Formula & System & Theory & Remark & Gibbs free energy of the reactant complex relative to the separated reactants at 25 °C [kJ mol⁻¹] & Gibbs energy of activation Δ‡G for TS1 measured from the isolated reactants (formation of the Si-F bond, 25 °C) [kJ mol⁻¹] & Relative free energy ΔG of the adduct IM1 at 25 °C (separated reactants taken as zero) [kJ mol⁻¹] & ΔG(IM2) relative to isolated reactants (adduct, T = 25 °C) [kJ mol⁻¹] & G$_{rel}$ of the 3rd TS (Si-O bond-breaking step, T = 25 °C, zero at isolated reactants) [kJ mol⁻¹] & Free energy of the product complex with respect to the isolated reactants at 25 °C [kJ mol⁻¹] \\
\hline
HF-induced scission of the Si–O linkage of Si(OH)$_{3}$-OH in the aqueous phase & 4 additional explicit water molecules, 1 M etchant, associative mechanism & ωB97M-V/SMD//B3LYP-D4 & this method missed its lab check & 17.7 & 60.4 & 34.9 & 17.5 & 22.4 & -3.4 \\